Computed values

## CH$_3$OH* dissociation into CH$_3$* and OH* on W(110)
RPBE//rev-vdW-DF2 results
remark: not checked against measurements
reaction energy with each species adsorbed separately: -1.46 eV

## H loss from adsorbed Mo(NH$_2$)(CO)$_2$ to give Mo(NH)(CO)$_2$* and H* on β-Mo$_2$N(001) with Mo/N termination
r2SCAN+rVV10//rev-vdW-DF2 results
remark: this method puts whole depositions too far uphill; the surface itself rearranges
reaction energy with each species adsorbed separately: 0.46 eV

## elementary step SiBr$_2$Cl* + * → SiBrCl* + Br* on C54-TiSi$_2$(111) with Si termination
RPBE//rev-vdW-DF2 results
remark: not checked against measurements
reaction energy with each species adsorbed separately: -0.06 eV

## *CH$_3$OH → *CH$_2$OH + *H on CH$_2$CHCH$_2$*-precovered Rh(111), 3.0 CH$_2$CHCH$_2$* nm⁻², 1.01 nm² cell
optB88-vdW//rev-vdW-DF2 results
remark: not checked against measurements
reaction energy with each species adsorbed separately: 0.05 eV

## surface reaction Al(CH$_3$CH(CH$_2$)CH$_3$)(CH$_3$)(ads) → Al(CH$_3$CH(CH$_2$)CH$_3$)(ads) + CH$_3$(ads) on the Al termination of Al$_3$Ta(110)
optB88-vdW//rev-vdW-DF2 results
remark: this method puts whole depositions too far uphill
reaction energy with each species adsorbed separately: 0.21 eV

## reaction NH3* → NH2* + H* on Ru(0001) precovered with 1.3 dmbd per nm², 1.59 nm² cell, dmbd: 2,3-dimethylbutadiene
rev-vdW-DF2 results
remark: not checked against measurements
reaction energy with each species adsorbed separately: -0.21 eV

## amorphous silicon oxyfluoride (SiOF) whose F atomic fraction is 7% (represented by Si$_{36}$F$_8$O$_{68}$), reaction Si-O + HCl → Si-Cl + H-O of one molecule with one Si-O bond, at one 1.62 Å bond picked for a low transition state, with the attacked Si bonded to 4 O, and the leaving O to 2 Si at an angle of 131° to the bond
r2SCAN on r2SCAN+rVV10 geometries results
remark: the same calculation in r2SCAN+rVV10 missed its lab check on reaction energies; the glass is a bond-switching model
product-state energy with the free molecule plus empty glass as the zero of energy (negative = more stable): 0.96 eV

## the reaction CHCHCHCHCCHC* → CCHCHCHCCHC* + H* on Ni(111)
r2SCAN+rVV10//rev-vdW-DF2 results
remark: not checked against measurements
reaction energy with each species adsorbed separately: -0.09 eV

## Si(100)-(2×1) passivated with one Cl per dimer atom (two per dimer), etch step (*Ge)(*Si)SiCl2 → the surface without it + SiCl2(g) (SiCl2 leaving; once the site has reacted with 1 Cl2; Ge in place of one of the site's Si neighbours), 1.18 nm² cell
RPBE//r2SCAN+rVV10 results
remark: r2SCAN+rVV10 missed its lab check on desorption; includes the strain of a crowded layer
ΔE$_{rxn}$ including desorption of the products: -0.43 eV

## the reaction Mo(C6H6)(CO)* → Mo(CO)* + C6H6* on Mo(110)
RPBE//rev-vdW-DF2 results
remark: this method puts whole depositions too far uphill; close to its periodic image, so may depend on the cell's size
reaction energy with each species adsorbed separately: 0.24 eV

## reaction Ti(CH3CH(CH2)CH3)I3* → Ti(CH3C(CH2)CH3)I3* + H* on Al-terminated γ-TiAl(110)
r2SCAN+rVV10//rev-vdW-DF2 results
remark: this method puts whole depositions too far uphill; the slab's lower magnetic state isn't used
reaction energy with each species adsorbed separately: 0.19 eV

## monoclinic ZrO$_2$($\bar{1}$11), hydroxylated (4.5 bridging OH per nm²), reaction [C4H9S]* + MoO2Cl2 → Cl* + [C4H9S]MoO2Cl at a full inhibitor layer of butanethiol (bound by BuSH + OH* → C4H9S* + H2O; 3.0 per nm²), less one molecule per cell,, 1.33 nm² cell
HSE06-D3(BJ)//r2SCAN+rVV10 results
remark: not checked against measurements
ΔE$_r$ for non-interacting reactants going to non-interacting products: 0.18 eV

## the reaction CH3C(CH2)N* → CH3C(CH)N* + H* on Si-terminated hexagonal MoSi2(10-11)
RPBE//rev-vdW-DF2 results
remark: not checked against measurements
reaction energy with each species adsorbed separately: 0.01 eV

## amorphous SiO$_2$ surface with an OH density of 4.1 nm⁻², reaction O-H* + (O)2Hf(C5H5)(NMe2)* → (O)3Hf(C5H5)* + HNMe2 (later ligand exchange; following O-H* + HfCp(NMe2)3 → O-Hf(C5H5)(NMe2)2* + HNMe2 and then O-H* + O-Hf(C5H5)(NMe2)2* → (O)2Hf(C5H5)(NMe2)* + HNMe2; the grafted Hf is bonded to two O of the surface), 1.45 nm² cell
HSE06-D3(BJ)//r2SCAN+rVV10 results
remark: not checked against measurements; may be largely strain; one patch of a glass that a learned potential made
overall reaction energy, products separated: 0.35 eV
reaction energy to the adsorbed products, before desorption: -0.93 eV
desorption energy of the volatile product: 1.28 eV

## elementary step *SiCl → *Cl + *Si on Ir(111)
rev-vdW-DF2 results
remark: not checked against measurements
reaction energy with each species adsorbed separately: 0.51 eV

## H-covered Si(001)-(2×1) whose reaction site has one Ge atom directly underneath, reaction H* + H* → H2(g) (recombinative desorption) at the two atoms of one dimer (Si-H and Si-H), 2.36 nm² cell
ωB97M-V//r2SCAN+rVV10 results
remark: not checked against measurements
overall reaction energy, products separated: 2.37 eV
reaction energy to the adsorbed products, before desorption: 2.29 eV
desorption energy of the volatile product: 0.08 eV

## amorphous Si$_3$N$_4$, surface groups: 4.3 NH$_2$/nm² + 4.3 NH/nm², reaction N-H* + HfCl4 → N-HfCl3* + HCl at a full inhibitor layer of butanoic acid (bound by nPrCOOH + NH2* → C4H7O2* + NH3; 4.3 per nm²), 1.16 nm² cell
rev-vdW-DF2//r2SCAN+rVV10 results
remark: not checked against measurements; its edge-sharing tetrahedra may be unusually reactive; one patch of a glass that a learned potential made; the slab has a lower form
ΔE$_r$ for non-interacting reactants going to non-interacting products: 0.08 eV

## dissociation of adsorbed OC(O)C(O)O into 2 adsorbed CO$_2$ on Cu(111)
r2SCAN+rVV10//rev-vdW-DF2 results
remark: not checked against measurements
reaction energy with each species adsorbed separately: -0.42 eV

## amorphous WO$_3$ slab with a surface OH density of 4.1 per nm², modeling the native oxide on tungsten, reaction O-[C3H9Si]* + MoCl5 → O-MoCl4* + [C3H9Si]Cl at a full inhibitor layer of (dimethylamino)trimethylsilane (bound by SiMe3(NMe2) + H* → SiC3H9* + C2H7N; 2.7 per nm²), 1.46 nm² cell
HSE06-D3(BJ)//r2SCAN+rVV10 results
remark: not checked against measurements; a surface atom is drawn up, over an unknown barrier; one patch of a glass that a learned potential made
ΔE, separated reactants → adsorbed products: 0.48 eV
ΔE$_r$ for non-interacting reactants going to non-interacting products: 0.66 eV

## cyclo[CH$_2$CH$_2$CH$_2$CH$_2$CH$_2$CH$_2$CH$_2$CH]* to cyclo[CH$_2$CH$_2$CH$_2$CH$_2$CH$_2$CH$_2$CHCH]* + H* over Al-terminated θ-CuAl$_2$(001)
optB88-vdW//rev-vdW-DF2 results
remark: not checked against measurements
reaction energy with each species adsorbed separately: 0.16 eV

## hydrogenated amorphous SiC with 42 atomic percent hydrogen (simulated as Si$_{40}$C$_{44}$H$_{60}$), reaction Si-C + HF → Si-F + H-C of one molecule with one Si-C bond, at one 1.89 Å bond picked as typical, with the attacked Si bonded to 4 C, and the leaving C to 2 H and 2 Si at angles of 105°, 107° and 115° to the bond
rev-vdW-DF2 on r2SCAN+rVV10 geometries results
remark: the same calculation in r2SCAN+rVV10 missed its lab check on reaction energies; the glass is a bond-switching model
product-state energy with the free molecule plus empty glass as the zero of energy (negative = more stable): 0.18 eV

## reaction Mo(C6H6)* → Mo(cyclo[CCHCHCHCHCH])* + H* on Si-terminated Mo3Si(110)
RPBE//rev-vdW-DF2 results
remark: this method puts whole depositions too far uphill
reaction energy with each species adsorbed separately: 0.80 eV

## amorphous Al$_2$O$_3$ surface with an OH density of 7.2 nm⁻², etch step *Al + *OH + HCl(g) + H2O(g) → *Al-Cl + H2O(g) + H2O(g) (HCl turning OH into H2O, with H2O as the proton's relay), 1.11 nm² cell
r2SCAN+rVV10 results
remark: not checked against measurements; one patch of a glass that a learned potential made; other bonds change too; the surface is metastable, as it has a lower form
energy change of reaction, separated reactants to products after desorption: -0.45 eV
energy change from the separated reactants to the products as adsorbed, desorption not included: -1.72 eV
co-desorption energy of the two gaseous products: 1.27 eV

## Al(CH3)2 + RuCl2(CO)3 → Al(CH3)2Cl + RuCl(CO)3 reaction with all species adsorbed on Al-terminated RuAl(100)
optB88-vdW//rev-vdW-DF2 results
remark: this method puts whole depositions too far uphill
reaction energy with each species adsorbed separately: -1.18 eV

## Ge(100)-(2×1), with one Br on each dimer atom, etch step (*Ge)2GeBr2 → the surface without it + GeBr2(g) (GeBr2 leaving; once the site has reacted with 1 Br2), 1.28 nm² cell
rev-vdW-DF2//r2SCAN+rVV10 results
remark: r2SCAN+rVV10 missed its lab check on desorption; includes the strain of a crowded layer
ΔE for the reaction giving separated products: 0.07 eV

## H-covered diamond(111), reaction H* + H* → H2(g) (recombinative desorption) at two neighbouring top atoms (C-H and C-H), 0.88 nm² cell
RPBE//r2SCAN+rVV10 results
remark: not checked against measurements; a structure isn't fully relaxed
reaction energy (to the adsorbed products, before desorption): 3.90 eV
energy of desorption of the volatile reaction product: -0.04 eV

## dissociation of adsorbed SiHI$_2$ into adsorbed SiHI and I on the Ni/Si-terminated NiSi(111) surface
r2SCAN+rVV10//rev-vdW-DF2 results
remark: not checked against measurements
reaction energy with each species adsorbed separately: -0.75 eV

## amorphous Si2N2O with 1.7 NH2, 3.4 OH and 3.4 NH per nm², reaction N-H* + SiH4 → N-SiH3* + H2, 1.18 nm² cell
optB88-vdW//r2SCAN+rVV10 results
remark: not checked against measurements; its edge-sharing tetrahedra may be unusually reactive; one patch of a glass that a learned potential made; the slab has a lower form
ΔE, separated reactants → adsorbed products: -0.56 eV
ΔE$_r$ for non-interacting reactants going to non-interacting products: -0.50 eV
ΔE$_{des}$ (gaseous product): 0.06 eV

## reaction CH2CHCHC* → CHCHCHC* + H* on Si-terminated ZrSi2(021) (axes c < a < b)
r2SCAN+rVV10//rev-vdW-DF2 results
remark: not checked against measurements
reaction energy with each species adsorbed separately: 0.00 eV

## splitting of the adsorbed aluminum acetylacetonate complex Al(acac)Cl$_2$ into surface-bound Al(acac)Cl and Cl species on NiAl(110) terminated by a mixed Al–Ni plane, acac: acetylacetonate
r2SCAN+rVV10//rev-vdW-DF2 results
remark: this method puts whole depositions too far uphill
reaction energy with each species adsorbed separately: -0.20 eV

## the reaction Al(CH3)3* + IrF6* → Al(CH3)3F* + IrF5* on Al/Ir-terminated IrAl(110)
optB88-vdW//rev-vdW-DF2 results
remark: this method puts whole depositions too far uphill; a bond is so stretched that an adsorbate may be little more than its pieces; the surface itself rearranges
reaction energy with each species adsorbed separately: -2.69 eV

## the reaction Al(MeCp)I2* → Al(MeCp)I* + I* on Al/Sc-terminated Al3Sc(111)
rev-vdW-DF2 results
remark: this method puts whole depositions too far uphill; an adsorbate has partly split
reaction energy with each species adsorbed separately: -0.13 eV